r2SCAN-D4/SMD//B3LYP-D4 predicts that the aqueous cleavage of the Si-O bond of Si(OH)3-OC2H5 (a cluster model of deposited SiO2) by water (associative mechanism, in pure water, 3 extra water molecules treated explicitly) (remark: this method missed its lab check; the change with temperature is unreliable) has a base-10 logarithm of the per-bond Eyring rate (s⁻¹) in neat water at 80 °C of -0.7 and a base-10 logarithm of the per-bond Eyring rate (s⁻¹) in neat water at 160 °C of 0.0. ωB97M-V/SMD//B3LYP-D4 gives breaking of the Si–O bond in the SiO2 model compound Si(OH)F2-OSiH3 by HF combined with H3PO4 under aqueous conditions (associative route in 1 M pre-associated etchant with 3 extra explicit solvent waters) (remark: this method missed its lab check; the change with temperature is unreliable) a log10 of the Eyring rate constant per bond (s⁻¹) at 80 °C and 1 M preassociated etchant of 4.9 and a log10 of the Eyring rate constant per bond (s⁻¹) at 160 °C and 1 M preassociated etchant of 4.4.